DFT results

Compound	Case	Theory	Remark	Result
first transition state in the aqueous cleavage of the Ge-Ge bond of Ge(OH)2F-GeH3 (a cluster model of germanium) by water	3 further explicit waters, in pure water, associative path; at this point: Ge-O forms and 2 H transfers	ωB97M-V/SMD//B3LYP-D4	-	Wiberg bond index of the Ge–Ge bond to the leaving group 0.90; intrinsic atomic orbital (IAO) charge on the Ge center 1.37 e; IAO charge on the leaving Ge 0.25 e; Wiberg bond order (WBO) of the forming germanium–oxygen bond 0.49
chromium impurity at the CSL Σ5 (210)[001] symmetric tilt boundary in fcc rhodium	one impurity atom per 0.81 nm²	RPBE	only its sign in r2SCAN was checked against measurements	change in ideal work of separation per segregant atom, Rice-Wang thermodynamic model, segregant remaining at its as-fractured site (negative if embrittling) 0.41 eV